DFT results

W_i in amorphous GeSe, total cell charge +1, mean over cells of the lowest-energy site by r2SCAN (remark: this method missed its lab check; a learned potential made the glass) → distance from W to its nearest neighbor 2.49 Å
carborundum (SiC) (#186), W substituting for Si at an a-type threading edge dislocation (TED), 4H crystal, dislocation running along [0001], b = 1/3⟨11-20⟩, plane of glide (11̄00), energetically preferred core of those found, line coverage of one defect per 10.1 Å by r2SCAN → distance between W and its closest neighboring atom at the core, charge 0 1.86 Å, Löwdin Q(W), core site, charge state 0 1.07 e, separation between the most favourable binding site and the centre of the dislocation core in charge state 0 0.8 Å, ΔV/V (Voronoi) of its most favorable site in the clean core (q = 0) 36.3 %